Computed values

a-InGaZnO (In:Ga:Zn = 1:3:6), O atom (bonded to 3 Zn; 3.97 Å from the defect) at interstitial H (charge -1; as a hydroxyl; nearest metals Zn at 2.6 Å, Zn at 2.7 Å, Zn at 2.9 Å, Ga at 3.0 Å and In at 3.2 Å) by DFT-r2SCAN (remark: such values missed their lab check; a learned potential made the glass; it may ionize in a larger cell; metals trap two of the electrons, and in HSE06 such forms are almost never as stable as charge +1) -> quadrupole coupling C_Q of ¹⁷O 4.62 MHz, field-gradient asymmetry η 0.09
a-GaZnO (Ga:Zn = 5:1), O atom (bonded to 2 Ga and 1 Zn at 1.82 to 1.92 Å), no defects, quench #4 by LAK on r2SCAN geometries (remark: such values missed their lab check; a learned potential made the glass) -> quadrupole coupling C_Q of ¹⁷O 3.78 MHz
a-InZnO (In:Zn = 1:5), O atom (bonded to 2 In and 3 Zn; 3.88 Å from the defect) at an O vacancy holding two H (charge 0; as two H on metals; the missing O was bonded to 2 In and 2 Zn; nearest metals Zn at 1.9 Å, In at 2.2 Å, In at 2.5 Å, Zn at 2.7 Å and Zn at 3.6 Å) by LAK on r2SCAN geometries (remark: such values missed their lab check; a learned potential made the glass) -> quadrupole coupling C_Q of ¹⁷O -1.31 MHz
a-InZnO (In:Zn = 2:1), O atom (bonded to 4 In at 2.14 to 2.17 Å), no defects, quench #5 by r2SCAN with semicore states (remark: such values missed their lab check; a learned potential made the glass; the sign means little, as η is near 1) -> quadrupole coupling C_Q of ¹⁷O -1.81 MHz
amorphous Ga-Zn oxide (Ga:Zn = 2:1), O atom (bonded to 1 Ga and 2 Zn; 3.10 Å from the defect) at an O vacancy (charge +2; the missing O was bonded to 3 Ga; nearest metals Ga at 2.0 Å, Ga at 2.5 Å, Ga at 3.1 Å, Ga at 3.5 Å and Ga at 3.5 Å) by LAK on r2SCAN geometries (remark: such values missed their lab check; a learned potential made the glass) -> quadrupole coupling C_Q of ¹⁷O -4.06 MHz
a-InZnO (In:Zn = 1:3), O atom (bonded to 1 In and 3 Zn; 3.37 Å from the defect) at interstitial H (charge -1; as a hydroxyl; nearest metals In at 2.6 Å, Zn at 2.7 Å, In at 2.7 Å, Zn at 2.9 Å and Zn at 2.9 Å) by HSE06 on r2SCAN geometries (remark: such values missed their lab check; a learned potential made the glass; it may ionize in a larger cell; metals trap two of the electrons, and in HSE06 such forms are almost never as stable as charge +1; includes a lasting rearrangement of the glass) -> quadrupole coupling C_Q of ¹⁷O 1.74 MHz
a-InGaO (In:Ga = 2:1), O atom (bonded to 4 In; 2.80 Å from the defect) at an O vacancy (charge +2; the missing O was bonded to 3 In and 1 Ga; nearest metals In at 2.3 Å, Ga at 2.4 Å, In at 2.5 Å, In at 3.2 Å and Ga at 3.5 Å) by DFT-r2SCAN (remark: such values missed their lab check; a learned potential made the glass) -> quadrupole coupling C_Q of ¹⁷O -3.58 MHz, field-gradient asymmetry η 0.73
a-InGaZnO (In:Ga:Zn = 10:1:1), O atom (bonded to 4 In; 3.77 Å from the defect) (the higher in coupling of 2 such) at an O vacancy with one H 3.3 Å away (charge -1; as H on metal; the missing O was bonded to 2 Ga and 1 Zn; the metals nearest to the vacant site are Ga at 1.6 Å, In at 2.0 Å, Ga at 2.2 Å, Zn at 3.3 Å and In at 3.7 Å) by LAK on r2SCAN geometries (remark: such values missed their lab check; a learned potential made the glass; it may ionize in a larger cell; metals trap two of the electrons, and in HSE06 such forms are almost never as stable as charge +1; includes a lasting rearrangement of the glass) -> quadrupole coupling C_Q of ¹⁷O 2.07 MHz
underdense amorphous InGaZnO₄ of density 5.53 g/cm³, O atom (bonded to 2 In and 2 Zn; 3.42 Å from the defect) at an O vacancy holding two H (charge 0; as two H on metals; the missing O was bonded to 3 In and 1 Ga; nearest metals Ga at 1.9 Å, In at 2.3 Å, In at 2.4 Å, In at 2.8 Å and Zn at 3.3 Å) by LAK on r2SCAN geometries (remark: such values missed their lab check; a learned potential made the glass; includes a lasting rearrangement of the glass) -> quadrupole coupling C_Q of ¹⁷O 2.50 MHz
a-InGaZnO (In:Ga:Zn = 2:3:1), O atom (bonded to 3 Ga; to 1 In and 2 Ga without the defect; 2.69 Å from the defect) at an O vacancy with one H 6.0 Å away (charge -1; as H on metal; the missing O was bonded to 1 In and 2 Ga; the metals nearest to the vacant site are In at 2.0 Å, Zn at 2.3 Å, Ga at 2.5 Å, Ga at 3.0 Å and In at 3.1 Å) by LAK on r2SCAN geometries (remark: such values missed their lab check; a learned potential made the glass; it may ionize in a larger cell; metals trap two of the electrons, and in HSE06 such forms are almost never as stable as charge +1) -> quadrupole coupling C_Q of ¹⁷O 4.16 MHz
a-InZnO (In:Zn = 5:1), O atom (bonded to 2 In and 1 Zn at 1.85 to 2.15 Å), no defects, quench #4 by r2SCAN with semicore states (remark: such values missed their lab check; a learned potential made the glass) -> quadrupole coupling C_Q of ¹⁷O 3.57 MHz
amorphous In-Ga oxide (In:Ga = 1:2), O atom (bonded to 1 In and 2 Ga; 3.42 Å from the defect) at interstitial H (charge -1; as H on metal; nearest metals In at 1.8 Å, Ga at 2.3 Å, Ga at 2.5 Å, In at 3.0 Å and In at 3.1 Å) by HSE06 on r2SCAN geometries (remark: such values missed their lab check; a learned potential made the glass; usually not the lowest form at this charge) -> quadrupole coupling C_Q of ¹⁷O 6.06 MHz
a-InZnO (In:Zn = 1:2), O atom (bonded to 2 In and 2 Zn; 3.54 Å from the defect) at interstitial H (charge -1; as a hydroxyl; nearest metals Zn at 2.2 Å, In at 2.5 Å, Zn at 2.5 Å, Zn at 2.6 Å and Zn at 2.7 Å) by LAK on r2SCAN geometries (remark: such values missed their lab check; a learned potential made the glass; it may ionize in a larger cell; metals trap two of the electrons, and in HSE06 such forms are almost never as stable as charge +1; includes a lasting rearrangement of the glass) -> quadrupole coupling C_Q of ¹⁷O 1.53 MHz
a-InGaO (In:Ga = 1:5), O atom (bonded to 3 Ga at 1.86 to 1.96 Å) (the lower in coupling of 2 such), no defects, quench #7 by r2SCAN with semicore states (remark: such values missed their lab check; a learned potential made the glass) -> quadrupole coupling C_Q of ¹⁷O 5.04 MHz
a-InGaZnO (In:Ga:Zn = 2:1:3), O atom (bonded to 3 In and 1 Ga at 1.88 to 2.29 Å), no defects, quench #5 by r2SCAN with semicore states (remark: such values missed their lab check; a learned potential made the glass; the sign means little, as η is near 1) -> quadrupole coupling C_Q of ¹⁷O -3.37 MHz
amorphous In-Ga-Zn oxide (In:Ga:Zn = 5:1:6), O atom (bonded to 2 In and 2 Zn at 2.06 to 2.17 Å), defect-free, quenched sample 6 by r2SCAN with semicore states (remark: such values missed their lab check; a learned potential made the glass) -> quadrupole coupling C_Q of ¹⁷O -1.94 MHz
a-InGaZnO (In:Ga:Zn = 1:4:1), O atom (bonded to 3 Ga at 1.82 to 1.92 Å), no defects, quench #4 by LAK on r2SCAN geometries (remark: such values missed their lab check; a learned potential made the glass) -> quadrupole coupling C_Q of ¹⁷O 4.96 MHz
a-InGaO (In:Ga = 3:1), O atom (bonded to 4 In at 2.09 to 2.36 Å), no defects, quench #8 by r2SCAN with semicore states (remark: such values missed their lab check; a learned potential made the glass) -> quadrupole coupling C_Q of ¹⁷O -2.29 MHz
amorphous Ga-Zn oxide (Ga:Zn = 1:2), O atom (bonded to 2 Ga and 1 Zn at 1.85 to 1.90 Å), defect-free, quenched sample 4 by LAK on r2SCAN geometries (remark: such values missed their lab check; a learned potential made the glass) -> quadrupole coupling C_Q of ¹⁷O 5.40 MHz
a-InGaZnO (In:Ga:Zn = 1:1:4), O atom (bonded to 1 Ga and 3 Zn at 1.86 to 2.10 Å), no defects, quench #5 by LAK on r2SCAN geometries (remark: such values missed their lab check; a learned potential made the glass) -> quadrupole coupling C_Q of ¹⁷O 4.00 MHz
a-InGaZnO (In:Ga:Zn = 3:1:1), O atom (neighbours In at 2.11 Å (which has 5 O), In at 2.13 Å (6 O), In at 2.24 Å (5 O), In at 2.45 Å (7 O); 2.63 Å from the defect) at interstitial H (charge -1; as H on metal; nearest metals Zn at 1.6 Å, In at 2.0 Å, In at 2.7 Å, Ga at 3.1 Å and In at 3.4 Å) by DFT-r2SCAN (remark: such values missed their lab check; a learned potential made the glass; usually not the lowest form at this charge) -> quadrupole coupling C_Q of ¹⁷O 2.97 MHz, field-gradient asymmetry η 0.70
a-InGaZnO (In:Ga:Zn = 5:1:3), O atom (bonded to 1 In, 1 Ga and 2 Zn; 3.30 Å from the defect) at an O vacancy with one H 2.5 Å away (charge -1; as H on metal; the missing O was bonded to 2 In, 1 Ga and 1 Zn; the metals nearest to the vacant site are In at 1.8 Å, In at 1.9 Å, In at 2.7 Å, In at 3.3 Å and Ga at 3.6 Å) by LAK on r2SCAN geometries (remark: such values missed their lab check; a learned potential made the glass; it may ionize in a larger cell; metals trap two of the electrons, and in HSE06 such forms are almost never as stable as charge +1) -> quadrupole coupling C_Q of ¹⁷O 2.23 MHz
a-GaZnO (Ga:Zn = 1:5), O atom (bonded to 4 Zn; 3.28 Å from the defect) at interstitial H (charge -1; as a hydroxyl; nearest metals Zn at 2.2 Å, Zn at 2.4 Å, Zn at 2.4 Å, Zn at 2.4 Å and Zn at 2.8 Å) by LAK on r2SCAN geometries (remark: such values missed their lab check; a learned potential made the glass; it may ionize in a larger cell; metals trap two of the electrons, and in HSE06 such forms are almost never as stable as charge +1; includes a lasting rearrangement of the glass) -> quadrupole coupling C_Q of ¹⁷O -2.24 MHz
a-InGaZnO (In:Ga:Zn = 1:2:1), O atom (bonded to 1 In, 2 Ga and 1 Zn; 3.63 Å from the defect) at interstitial H (charge +1; as a hydroxyl; nearest metals Ga at 2.5 Å, Ga at 2.5 Å, Zn at 2.9 Å, In at 3.0 Å and In at 4.0 Å) by HSE06 on r2SCAN geometries (remark: such values missed their lab check; a learned potential made the glass; includes a lasting rearrangement of the glass) -> quadrupole coupling C_Q of ¹⁷O -3.19 MHz
a-GaZnO (Ga:Zn = 1:1), O atom (bonded to 4 Zn; 3.25 Å from the defect) at interstitial H (charge -1; as a hydroxyl; nearest metals Zn at 2.3 Å, Zn at 2.4 Å, Ga at 2.6 Å, Zn at 2.9 Å and Ga at 2.9 Å) by DFT-r2SCAN (remark: such values missed their lab check; a learned potential made the glass; metals trap two of the electrons; includes a lasting rearrangement of the glass) -> quadrupole coupling C_Q of ¹⁷O -2.86 MHz, field-gradient asymmetry η 0.39